formula & space group & case & functional & result \\
\hline
NbAl₅ & Amm2, no. 38 & - & hybrid DFT (HSE06) & density of states within about 0.2 eV of the Fermi level 0.317 states/eV per atom \\
CaCo₂SiSb & I4mm, no. 107 & under biaxial strain of +1.2% in the (001) plane & MACE-MPA-0 (machine-learned potential) & energy relative to the unstrained cell 1.997 meV/atom; mean in-plane stress, positive in tension 1.548 GPa \\